Simulation summary

Crystal; System; Theory; Remark; Log10 of the net rate per site in s⁻¹, ignoring competing reactions (150 °C); Log10 of the net rate per site in s⁻¹, ignoring competing reactions (250 °C); Log10 of the net rate per site in s⁻¹, ignoring competing reactions (350 °C); Log10 of the net rate per site in s⁻¹, ignoring competing reactions (450 °C)
amorphous SiO2 surface with an OH density of 4.1 nm⁻²; "reaction C5H9O2* + H2 → tBuCOOH + H* at a full inhibitor layer of pivalic acid (bound by tBuCOOH + OH* → C5H9O2* + H2O; 2.8 per nm²), 1.45 nm² cell, gas at 10 Pa"; transition-state theory on HSE06-D3(BJ)//r2SCAN+rVV10; "r2SCAN+rVV10 missed its lab check on layers' densities and losses; one patch of a glass that a learned potential made; the loss may only thin the layer; the slab has a lower form"; -19.6; -15.4; -12.6; -10.5